| Compound | Method | Remark | Result |
|---|---|---|---|
| gas-phase reaction TeCl(NiPr2) → TeCl + NiPr2 | PBE0-D3(BJ) | not checked against measurements; spin-orbit coupling is treated only roughly | bond dissociation enthalpy at 298 K 189.7 kJ/mol; reaction entropy at 298 K and 1 bar 176 J/(mol K) |
| gas-phase reaction PH2F → PH2 + F | r2SCAN-D4//PBE0-D3(BJ) | - | bond dissociation enthalpy at 298 K 449.7 kJ/mol |
| the gas-phase reaction AsI3 → AsI2 + I | ωB97M-V//PBE0-D3(BJ) | - | bond dissociation enthalpy at 298 K 164.4 kJ/mol; Gibbs energy of reaction at 298 K and 1 bar 123 kJ/mol; Gibbs energy of reaction at 500 K and 1 bar 94 kJ/mol; Gibbs energy of reaction at 700 K and 1 bar 65 kJ/mol |
| gas-phase reaction Ge(OMe)2 → Ge(OMe) + OMe | ωB97M-V//PBE0-D3(BJ) | not checked against measurements | bond dissociation enthalpy at 298 K 379.6 kJ/mol; Gibbs energy of reaction at 298 K and 1 bar 331 kJ/mol; Gibbs energy of reaction at 500 K and 1 bar 297 kJ/mol; Gibbs energy of reaction at 700 K and 1 bar 263 kJ/mol |